Simulation summary

With r2SCAN, from the optical spectrum, we obtain for monoclinic BaIrO$_{3}$ [No. 12] a Drude plasma frequency of 0.47 eV. With r²SCAN, we obtain for a LiMgGa(110) slab [No. 129] a γ$_{surf}$ of 0.41 J m-2. Calculations on MgSn$_{3}$Se$_{4}$S$_{2}$Cl$_{2}$ [No. 164] (temperature: 300) with r2SCAN+rVV10 yield a κ$_{lat}$ along the highest-conductivity axis (T = 300 K, r2SCAN+rVV10) of 9.7 W/(m K), a direction-averaged phonon thermal conductivity of the isotopically pure crystal at 300 K from the Boltzmann transport equation with r2SCAN of 6.80 W/(m K), a four-phonon scattering fraction for heat-carrying modes at 300 K from the Boltzmann transport equation with r2SCAN of 5.0 %, a MFP below which phonons contribute 50% of κ$_{lat}$ at 300 K (r²SCAN, BTE) of 32.5 nm, a κ$_{ph}$,a (300 K, r2SCAN BTE) of 9.66 W/(m K) and a κ$_{lat}$,b (300 K, BTE, r2SCAN) of 9.66 W/(m K). With r²SCAN, we obtain for ordered MgCuSn$_{0.75}$Ge$_{0.25}$ [No. 215] a bulk elastic modulus of 75 GPa. Calculations on cubic MgO$_{2}$ with PBEsol, harmonic yield a lowest Γ-point optical phonon frequency (PBEsol, negative if imaginary) of 216 cm⁻¹, a GGA-PBEsol frequency of the top Gamma-point phonon excluding the LO shift of 903 cm⁻¹, a minimum phonon wavenumber over wave vectors that double the unit cell (DFT-PBEsol, negative when imaginary) of 156 cm⁻¹, a most negative imaginary-mode wavenumber calculated with the PBEsol functional (0 if none) of 0 cm⁻¹, an upper edge of the PBEsol phonon spectrum of 903 cm⁻¹ and a centroid of the PBEsol phonon density of states of 414 cm⁻¹. With r2SCAN+rVV10, we obtain for InSbS4 [I-4] an atomic volume of 27.3 Å^3/atom. Calculations on TaW$_{2}$C$_{2}$N [No. 38] with r²SCAN yield a 300 K resistivity of 8-nm-wide square nanowires calculated with the r²SCAN functional of 59.7 μΩ cm. Calculations on InAsSe [Pnma] with HSE yield a theoretical band gap of 1.20 eV. With r²SCAN, we obtain for ordered CdSe$_{0.25}$S$_{0.75}$ [No. 215] a calculated density of 4.95 g/cm^3, a formation energy with respect to competing phases of 7 meV atom⁻¹ and a cohesive energy of 2.75 eV per atom. Calculations on Ba$_{2}$Ga$_{2}$GeP$_{2}$N$_{8}$ [No. 31] with r2SCAN+rVV10, without spin-orbit coupling, over all directions yield a m$_{e}$* of 0.43 mₑ. With ensemble Monte Carlo (on r2SCAN's valleys corrected by HSE06, with an input set by hand), we obtain for SrCdOS [No. 186] (bands: hse06, direction: fastest, kelvin: 300, field: 100, length: 50, height: 1.13) (remark: with an input chosen by hand, still rising where the simulation ends) an electron peak velocity v$_{peak}$ of 1.60 10⁷ cm/s. Calculations on Ge$_{2}$Te$_{3}$ [No. 166] with r2SCAN+rVV10 yield a formation energy per atom of -0.01 eV per atom.